{"compound": "underdense amorphous InGaZnO4 of density 5.53 g/cm³", "system": "O atom (bonded to 2 Ga and 2 Zn; 2.87 Å from the defect) at interstitial H (charge -1; as H on metal; nearest metals Ga at 1.7 Å, Zn at 1.8 Å, Zn at 2.1 Å, Zn at 3.3 Å and Ga at 3.7 Å)", "method": "r2SCAN", "remark": "not checked against measurements; a learned potential made the glass; usually not the lowest form at this charge; includes a lasting rearrangement of the glass; without the cell's charged background, about 0.2 eV higher per unit of positive charge; with the core hole its sign may differ", "initial-state O 1s core-level binding energy shift relative to the O average in the defect-free film [eV]": -0.21, "initial-state O 1s core-level shift (CLS) from the same atom's binding energy in the pristine structure [eV]": -0.06}